DFT results

r2SCAN predicts that an O atom (bonded to 3 In; 2.91 Å from the defect) at interstitial H (charge +1; as a hydroxyl; nearest metals In at 2.5 Å, In at 2.5 Å, In at 2.7 Å, In at 2.8 Å and In at 2.9 Å) in amorphous In2O3 (remark: such values missed their lab check; a learned potential made the glass) has a C_Q(¹⁷O) of 3.72 MHz and an EFG asymmetry parameter η of 0.11. B2GP-PLYP-D3(BJ)//ωB97X-D3(BJ) gives dissociative electron ionisation of an isolated MnS2 molecule into MnS⁺, atomic sulfur and 2 outgoing electrons (remark: not checked against measurements) a 0 K thermochemical threshold energy of 10.80 eV. PBEsol ΔSCF on r²SCAN geometries predicts that a Zr atom (bonded to 6 O at 1.99 to 2.35 Å and 1 N at 2.62 Å; 2.7 Å into the monoclinic ZrO2(010) from the electrode's outer plane) in a stack of m-phase ZrO2(010) film between TiN(001) contacts (remark: atoms' shifts narrowly missed their lab check; one small model of the interface; the stack has a lower, rebuilt form; the stack's own moments are left out; a final state screened by an electron from the metal, up to 1 eV under the poorly screened one; the oxide's binding energies are probably too high) has a ΔBE (Zr 3d, Fermi-referenced solid minus vacuum-referenced ZrF4 gas) of -8.88 eV. HSE06-D3//r²SCAN+rVV10 predicts that CF3COOH on amorphous HfO2 with 6.7 OH/nm² (molecularly adsorbed at 0.84 per nm²) (remark: not checked against measurements; one small patch, and a learned potential made the glass; at best metastable, as a reacted form is lower in r2SCAN+rVV10; a bond of the surface opens) has an E_ads (negative for stable adsorption) of -1.24 eV. r2SCAN predicts that an O atom (neighbours Ga at 1.82 Å (which has 4 O), Zn at 1.92 Å (3 O), Zn at 2.11 Å (6 O), Zn at 2.14 Å (5 O); 5.15 Å from the defect) at an O vacancy holding one H (charge 0; as H on metal; the missing O was bonded to 3 In and 1 Ga; nearest metals Ga at 1.7 Å, In at 2.0 Å, In at 2.3 Å, In at 2.5 Å and Ga at 3.4 Å) in amorphous InGaZnO4 (remark: not checked against measurements; a learned potential made the glass; this form is never the stable one in HSE06) has a one-third of the trace of the ¹⁷O hyperfine tensor of -45.5 MHz, a principal value of A(¹⁷O) with the smallest magnitude of -34.3 MHz, a principal value of A(¹⁷O) with the second-largest magnitude of -34.4 MHz and a ¹⁷O hyperfine principal value (largest in magnitude) of -67.8 MHz. r²SCAN+rVV10 gives a free-standing ZrO2 slab (parent phase: polar orthorhombic Pca21, orientation: (011), cation layers: 8) (c as the polar axis, uptake of 3 H2O per surface plus transfer of 1 H⁺ from the positive to the negative surface, cell area 38 Å²) (remark: not checked against measurements) an average nearest-neighbour bond length in cation plane 7 starting from the polarisation's positive face of 2.148 angstrom and an average nearest-neighbour bond length in cation plane 8 starting from the polarisation's positive face of 2.127 angstrom. HSE06 on r²SCAN geometries gives an O atom (bonded to 3 In and 1 Ga; to 2 In and 1 Ga without the defect; 2.51 Å from the defect) at interstitial H (charge -1; as H on metal; nearest metals In at 1.9 Å, In at 2.0 Å, Ga at 2.8 Å, Ga at 3.0 Å and In at 3.5 Å) in a-InGaZnO (In:Ga:Zn = 3:2:1) (remark: such values missed their lab check; a learned potential made the glass; the structure isn't a minimum in HSE06; usually not the lowest form at this charge) a C_Q(¹⁷O) of -3.01 MHz. PBEsol predicts that C3La2Ni5 in P4/mbm (geometry optimized at the r²SCAN level) has a vF (Fermi-surface average) of 1.90 ×10⁵ m/s. rev-vdW-DF2 predicts that Pt(MeCp)Me3 adsorbed on bare Mo(110) (molecularly adsorbed at 0.89 per nm²) (remark: the same calculation in r2SCAN+rVV10 missed its lab check; partly dissociated, with a bond stretched by over 18%) has an E_ads (negative for stable adsorption) of -3.61 eV. r²SCAN+rVV10 predicts that the reaction OH* → O* + H* (decomposition of an adsorbed fragment; the group's H moves to a surface N atom that is three or more bonds from its site, and its O atom bonds to a surface Ga atom that is two bonds from its site) at two bonded surface atoms (Ga-OH and N-H) on otherwise clean GaN(11-20) (calculated in a cell of 1.14 square nanometers) (remark: its k-points omit Γ, so the gap may be too wide) has a pre-reaction HOMO level of the slab relative to E_vac of -6.11 eV and a vacuum-aligned lowest empty level of the slab before the surface reaction of -3.40 eV. r²SCAN on HSE06 geometries gives P on Si's site next to a vacancy of Si in α-quartz SiO2 in P3221 (charge 0, spin 1/2, about C1 symmetry, nucleus: O with 1 O at 1.33 Å and 1 Si at 1.69 Å, part of the defect, 1.33 Å from the atom with the most spin) (remark: in a test radical the isotropic part was over 25% off the all-electron value) a ¹⁷O A_iso of -39.5 MHz and a ¹⁷O anisotropic HFCC A_aniso (A∥ = A_iso + 2A_aniso) of -50.2 MHz. RPBE//rev-vdW-DF2 predicts that CH3C(C)CCH on the (0001) surface of ruthenium (remark: the same calculation in rev-vdW-DF2 missed its lab check) has a formation energy with CH4(g) and H2(g) as reference states of 5.73 eV. ωB97M-V/SMD//B3LYP-D4 predicts that the oxidation of the Si–H bond in the silicon cluster model Si(SiH3)3–H by HO2⁻ in aqueous solution (multistep oxidation in 1 M etchant with 3 extra explicit solvent waters) (remark: this method missed its lab check; the change with temperature is unreliable; probably too high, as this functional overestimates saddles with a long O-O bond) has a ΔG‡ at 80 °C (maximum rise in G from the reactants or any prior minimum) of 100.3 kJ mol⁻¹ and a log10 of the pseudo-first-order Eyring rate constant per bond in s⁻¹ at 80 °C and 1 mol/L etchant of -2.0. HSE06 predicts that Mo substituting for Si in 4H-carborundum in P6_3mc (energetically preferred configuration in each charge state) (remark: not checked against measurements) has a ΔE^f (q = +2, EF = Ev, hydrostatic, ΔV/V0 = -1.5%) of 111 meV, a ΔE^f (q = +2, EF = Ev, hydrostatic, ΔV/V0 = +1.5%) of -107 meV, a formation enthalpy change of the defect in charge state +2 with -2% equibiaxial strain in the (001) plane, Fermi energy at the valence-band edge of 445 meV, a formation enthalpy change of the defect in charge state +2 with +2% equibiaxial strain in the (001) plane, Fermi energy at the valence-band edge of -126 meV, a formation enthalpy change of the defect in charge state +2 with uniaxial loading along [100] to -1% strain, preferred orientation, Fermi energy at the valence-band edge of 190 meV and a formation enthalpy change of the defect in charge state +2 with uniaxial loading along [100] to +1% strain, preferred orientation, Fermi energy at the valence-band edge of 9 meV. r2SCAN gives Al on Si's site next to In on Si's site in diamond cubic Si in Fd-3m (charge 0) (remark: such values missed their lab check; one k-point can split like atoms by about 0.3 eV; the frozen core may make Si's shifts 10 to 20% too large) a Si 2p binding energy shift from the defect-free crystal in the initial-state approximation, for one atom 3.0 Å from the defect centre (lower value of 2 site types at this distance) of -0.37 eV, an initial-state ΔEB(Si 2p) w.r.t. perfect crystal (avg. of 2 atoms at r = 3.0 Å from defect center, higher-valued of 2 site types at this r) of -0.31 eV, an initial-state EB(defective) − EB(pristine) for Si 2p, averaged over 3 atoms 3.2 Å from the defect center of -0.27 eV, an initial-state EB(defective) − EB(pristine) for Si 2p, averaged over 2 atoms 4.1 Å from the defect center of -0.04 eV, an initial-state EB(defective) − EB(pristine) for Si 2p, averaged over 3 atoms 4.8 Å from the defect center of 0.10 eV and an initial-state EB(defective) − EB(pristine) for Si 2p, averaged over 3 atoms 4.9 Å from the defect center of 0.09 eV. rev-vdW-DF2 gives the reaction AlH2(CH3)* → AlH2* + CH3* on Al-terminated Al3Ti(110) (remark: this method missed its lab check) a transition-state energy relative to the adsorbed reactant of 0.55 eV and an apparent activation energy relative to the gas-phase reactant of -1.41 eV.